Calculated properties

Pt8Sn(100) surface (I4/mmm), 8.4 Å thick film by SevenNet-l3i5 (machine-learned potential) → surface energy 1.58 J/m2
RhPt2Bi4(001) surface (C2/m), 12.1 Å thick film by r2SCAN+D3(BJ)-ATM (remark: doubtful: it includes the strain energy of another functional's geometry) → surface energy 1.22 J/m2
Fe2PtNi (R-3m), (10-10) surface, 5.3 Å film by r²SCAN (remark: doubtful: it includes the strain energy of another functional's geometry) → surface energy 1.99 J/m2
TiRhCuSn(110) surface (F-43m), 8.8 Å thick film by PET-OMat-S (machine-learned potential) → surface energy 1.25 J/m2
SrIrCuO5(110) surface (C2/c), 10.1 Å thick film by MACE-MPA-0 (machine-learned potential) → surface energy 0.60 J/m2
MoAs (molybdenum monoarsenide) (P-6m2), (11-20)-oriented surface, 10.0 Å thick film by HSE06 (remark: doubtful: it includes the strain energy of another functional's geometry) → surface energy 2.20 J/m2
La3RhAl3Ge2 (P-62m), (10-10) surface, 12.5 Å film by PBEsol → surface energy 1.09 J/m2
BaAu2BiSb(100) surface (P4/nmm), 7.4 Å thick film by SOGGA (remark: doubtful: it includes the strain energy of another functional's geometry) → surface energy 0.64 J/m2
Cr2TaNbC4 (R-3m), (11-20) surface, 6.1 Å film by SevenNet-0 (machine-learned potential) → surface energy 2.19 J/m2
RhNiP(10-10) surface (P-62m), 10.2 Å thick film by SevenNet-0 (machine-learned potential) → surface energy 1.01 J/m2
MgYRh4Sb2(11-20) surface (R-3m), 11.1 Å thick film by LDA (remark: doubtful: it includes the strain energy of another functional's geometry) → surface energy 1.41 J/m2
Sr3SSe2 (P-3m1), (11-20) surface, 10.8 Å film by r²SCAN → surface energy 0.85 J/m2
L12 AgCu3 (Pm-3m), (111) surface, 8.6 Å film by MS-B86bl (remark: doubtful: it includes the strain energy of another functional's geometry) → surface energy 1.18 J/m2
Pb2SnSTe2 (P3m1), (11-20) surface, 11.0 Å film by PBEsol → surface energy 0.39 J/m2
YNi4Ga2Al (R-3m), (11-20) surface, 10.0 Å film by PBEsol → surface energy 1.71 J/m2
Co3Cu2Al8(110) surface (Cmmm), 19.6 Å thick film by PBEsol → surface energy 1.56 J/m2
CoPt2 (I4/mmm), (100) surface, 5.4 Å film by HISS (remark: doubtful: it includes the strain energy of another functional's geometry) → surface energy 2.12 J/m2
NiCu3(100) surface (I4/mmm), 5.3 Å thick film by PET-OMat-S (machine-learned potential) → surface energy 1.84 J/m2
ScNiAlN(101) surface (P4/nmm), 9.4 Å thick film by BEEF-vdW (remark: doubtful: it includes the strain energy of another functional's geometry) → surface energy 1.41 J/m2
Au5Cu4(001) surface (I4/mmm), 7.3 Å thick film by SG4 (remark: doubtful: it includes the strain energy of another functional's geometry) → surface energy 1.45 J/m2
Zr3S(010) surface (Cmcm), 5.0 Å thick film by HSE06 (remark: doubtful: it includes the strain energy of another functional's geometry) → surface energy 1.88 J/m2
TiHfCN(110) surface (P4/mmm), 6.6 Å thick film by PBEsol → surface energy 1.76 J/m2
KHg2AlS4(001) surface (I222), 12.7 Å thick film by HSEsol+SOC (remark: doubtful: it includes the strain energy of another functional's geometry) → surface energy 0.16 J/m2
FeZn(110) surface (P4/mmm), 10.7 Å thick film by MACE-MPA-0 (machine-learned potential) → surface energy 1.49 J/m2